When InS4ScZn (#74) (calculated at 300 K) is calculated with r2SCAN meta-GGA, the Λ_median of heat-carrying phonons is 130 nm, the median phonon group velocity (heat-carrying modes) is 2.8 km s⁻¹ and the median phonon lifetime (heat-carrying modes) is 37 ps.

We ran r2SCAN meta-GGA on magnesium sulfide (MgS) (#160) (calculated at 300 K) and found that its Λ_median of heat-carrying phonons is 73 nm, its median phonon group velocity (heat-carrying modes) is 3.3 km s⁻¹ and its median phonon lifetime (heat-carrying modes) is 19 ps.

We ran r2SCAN+U on Cr3B7O13I (F-43c) (at 600 K) and found that its Λ_median of heat-carrying phonons is 17 nm, its median phonon group velocity (heat-carrying modes) is 3.1 km s⁻¹ and its median phonon lifetime (heat-carrying modes) is 5.7 ps.

We ran r2SCAN meta-GGA on InAl2F9 (P321) (at 300 K) and found that its Λ_median of heat-carrying phonons is 14 nm, its median phonon group velocity (heat-carrying modes) is 2.8 km s⁻¹ and its median phonon lifetime (heat-carrying modes) is 4.3 ps.

When Er3S6Sm (#11) (calculated at 600 K) is calculated with r2SCAN meta-GGA, the Λ_median of heat-carrying phonons is 17 nm, the median phonon group velocity (heat-carrying modes) is 2.2 km s⁻¹ and the median phonon lifetime (heat-carrying modes) is 7.9 ps.

When NaS2Sc (#166) (calculated at 600 K) is calculated with r2SCAN meta-GGA, the Λ_median of heat-carrying phonons is 5.8 nm, the median phonon group velocity (heat-carrying modes) is 3.0 km s⁻¹ and the median phonon lifetime (heat-carrying modes) is 1.9 ps.

When BaBiIO2 (#63) (calculated at 600 K) is calculated with r2SCAN meta-GGA, the Λ_median of heat-carrying phonons is 8.3 nm, the median phonon group velocity (heat-carrying modes) is 1.6 km s⁻¹ and the median phonon lifetime (heat-carrying modes) is 5.5 ps.

We ran r2SCAN meta-GGA on Co3InS2Sn (#166) (calculated at 300 K) and found that its Λ_median of heat-carrying phonons is 13 nm, its median phonon group velocity (heat-carrying modes) is 2.3 km s⁻¹ and its median phonon lifetime (heat-carrying modes) is 6.0 ps.

When Ba2S2Se2Si (#11) (calculated at 300 K) is calculated with r2SCAN+rVV10, the Λ_median of heat-carrying phonons is 4.8 nm, the median phonon group velocity (heat-carrying modes) is 1.7 km s⁻¹ and the median phonon lifetime (heat-carrying modes) is 2.6 ps.

We ran r2SCAN meta-GGA on yttrium oxycyanamide (Y2O2(CN2)) (#164) (calculated at 300 K) and found that its Λ_median of heat-carrying phonons is 23 nm, its median phonon group velocity (heat-carrying modes) is 3.4 km s⁻¹ and its median phonon lifetime (heat-carrying modes) is 6.8 ps.

When BeCdSe2 (#33) (calculated at 600 K) is calculated with r2SCAN meta-GGA, the Λ_median of heat-carrying phonons is 110 nm, the median phonon group velocity (heat-carrying modes) is 2.1 km s⁻¹ and the median phonon lifetime (heat-carrying modes) is 38 ps.

When huntite-type thulium aluminum borate (calculated at 300 K) is calculated with r2SCAN meta-GGA, the Λ_median of heat-carrying phonons is 18 nm, the median phonon group velocity (heat-carrying modes) is 3.2 km s⁻¹ and the median phonon lifetime (heat-carrying modes) is 5.5 ps.